tetragonal (P42/nmc) ZrO2 with Mg on 3.12% of the cation sites and compensating vacancies on 1.56% of the O sites, clamped to the polar phase's (001) plane at -3% biaxial strain, in its own lowest orientation, one quasi-random Zr31MgO63 cell | r²SCAN+rVV10 | mean Born effective charge of Mg 2.32 e | mean Born effective charge of Zr 5.42 e | mean Born effective charge of O -2.70 e
polar orthorhombic (Pca21) HfO2 with Mg on 3.12% of the cation sites and compensating vacancies on 1.56% of the O sites, (001) film at -2% biaxial strain, one quasi-random Hf31MgO63 cell | r²SCAN+rVV10 | mean Born effective charge of Mg 2.25 e | mean Born effective charge of Hf 5.17 e | mean Born effective charge of O -2.58 e